Calculations on a freestanding sheet of BiCdO2Cl [P21/m] (1 monolayer) with PBE+D3 yield a cleavage energy of 0.91 J m⁻².
With DFT-LDA, we obtain for an O_F center in H4NF phase I (12.5% O doping) a total spin magnetic moment of the cell of 1 μ_B and a largest local magnetic moment (spin contribution) of 0.466 μ_B.
Calculations on PtTiSe2Te2 [P3m1] with rVV10+SOC (remark: doubtful: it includes the strain energy of another functional's geometry) yield a ΔHf of -0.52 eV per atom.
Calculations on beta-silicon nitride (0001) [P63/m] (4.4 Å thick) with r2SCAN+D3(BJ) yield an IP of 6.03 eV.